Computed values

[a learned potential, harmonic, on a structure that the potential relaxed and DFT didn't] GdCo₂NiB₂ (space group Cmmm): lowest Γ-point optical phonon frequency from a machine-learned potential (negative if imaginary) = 136 cm^-1, ML-potential frequency of the top Gamma-point phonon excluding the LO shift = 577 cm^-1, lowest cell-doubling zone-boundary phonon frequency (MLIP, imaginary modes shown as negative) = 52 cm^-1, most negative phonon frequency (MLIP, 0 if no imaginary modes) = 0 cm^-1, upper limit of the phonon spectrum predicted by an ML potential = 640 cm^-1, average vibrational frequency calculated with a machine-learned force field = 284 cm^-1
[DFT-r2SCAN] LaGaN₂ (space group I4̄2d): optical dielectric constant = 7.48
[DFT-r2SCAN] SrNiO₂ (space group Cmcm): optical dielectric constant = 4.97, lowest zone-centre optical mode frequency = -34 cm^-1, highest phonon frequency at Γ with the non-analytical term correction = 622 cm^-1
[r²SCAN+rVV10] Li₃HgBi₂ (space group P4/mmm): total magnetic moment per atom = 0.00 Bohr magnetons per atom
[DFT-r2SCAN] Li6NiZn2Si3 (space group Cc): total magnetic moment per atom = 0.00 Bohr magnetons per atom
[PBEsol, quasi-harmonic to first order] HoPd₂Pb (space group Fm3̄m): mean linear thermal expansivity at 300 K calculated with the PBEsol functional = 19.5 ppm/°C, thermodynamic Gruneisen parameter γth from PBEsol at T = 300 K = 3.05, isochoric thermal pressure coefficient at 300 K calculated with the PBEsol functional = 6.53 MPa/K
[a learned potential, at 300 K with vibrations, on a structure that the potential relaxed and DFT didn't] Zr₃V₂Sn₃B (space group P6₃/mcm): volume at 300 K from a machine-learned potential including vibrational effects = 18.03 Å^3/atom
[DFT-r2SCAN] Mg₅CuHg₃ (space group P3̄1m): ρ = 7.50 g/cc, cohesive energy = 1.70 eV per atom, DOS at the Fermi level = 0.319 per eV per atom
[DFT-r2SCAN] BiNbO4 (space group C2): polar well depth = 293.0 meV/atom, polarisation switching energy barrier Eb = 293.0 meV/atom
[DFT-r2SCAN] double perovskite Ba2ScTaO6 (space group Fm-3m): electronic part of the relative permittivity at the r²SCAN level = 4.55
[PBEsol, quasi-harmonic to first order] Hf3Nb2Ge3C (space group P63/mcm): mean linear thermal expansivity at 300 K calculated with the PBEsol functional = 7.1 ppm/°C, average linear thermal expansion coefficient from 300 to 1000 K calculated with PBEsol = 7.6 ppm/°C, thermodynamic Gruneisen parameter γth from PBEsol at T = 300 K = 1.60, isochoric thermal pressure coefficient at 300 K calculated with the PBEsol functional = 3.76 MPa/K
[DFT-HSE06] Hg₂IBr (space group I4mm): calculated electronic band gap = 2.25 eV
[DFT-r2SCAN] LiPHF5 (space group P4/n): ΔEf = -2.50 eV per atom
[DFT-r2SCAN] TaH (space group P6₂22): ΔEf = 0.03 eV per atom
[DFT-r2SCAN] SrAlSnH (space group P3m1), temperature: 600, doping: 20: n-type power factor along the best axis relative to the polycrystalline average = 1.36
[r²SCAN+rVV10] CsPbBiSe3 (space group P3m1), no spin: ΔEf = -0.83 eV per atom
[r²SCAN+rVV10] YP12I3 (space group P-1): effective hole mass mh* along the direction of smallest mass = 0.13 m_e, hole density-of-states effective mass = 1.23 m_e, energy separation between the highest and second-highest valence bands at the VBM k-point = 0.76 eV, smallest energy separation to the next band among states near the valence band maximum = 0.64 eV, splitting between the spin-up and spin-down valence band maxima = 0.00 eV, average effective mass of the heavier carrier = 0.38 m_e
[r²SCAN+rVV10] NaSbSe₂ (space group C2/c): ρ = 4.76 g/cc, signed distance to the hull of all other phases (positive above) = -55 meV/atom, cohesive energy = 3.08 eV per atom; vs observed: NaSbSe2 (β, NaCl type, high-temperature modification, Fm-3m): density 4.73 g/cm³ (X-ray density)
[DFT-HSE06] tetragonal double perovskite Sr₂CdWO₆: calculated Eg^dir = 4.71 eV, ρ = 6.92 g/cc, signed distance to the hull of all other phases (positive above) = 19 meV/atom
[DFT-r2SCAN] CsWO3(OH) (space group P21/c): ρ = 4.88 g/cc, signed distance to the hull of all other phases (positive above) = 65 meV/atom, cohesive energy = 5.23 eV per atom
[r²SCAN, from the Fermi surface] NaMo₆Se₆S₂ (space group R3̄): average plasma frequency ωp = 1.08 eV
[the Bethe-Salpeter equation (on r²SCAN's bands)] Rb2PdC2 (space group Pbcn): BSE-calculated electron–hole binding energy of the lowest-lying spin-singlet exciton = 0.580 eV, splitting between the lowest singlet and the lowest bright exciton = 0.000 meV, E(first non-dark singlet) − E(S1) = 0.000 meV, ΔEST = 168.3 meV
[DFT-r2SCAN] KLiSiS₃ (space group P2₁/c): total magnetic moment per atom = 0.00 Bohr magnetons per atom
[Boltzmann equation in PET-MAD, on a structure that the potential relaxed and DFT didn't] Li₂BeSiO₄ (space group Pmn2₁), temperature: 300: coherence (tunnelling) conductivity normalised to total κL at 300 K (BTE, MLIP force constants) = 1 %, relative weight of the four-phonon channel in the scattering of phonons that carry heat, from MLIP-based Boltzmann transport at 300 K = 3 %, Λ50 at 300 K (phonon BTE, MLIP) = 64.9 nm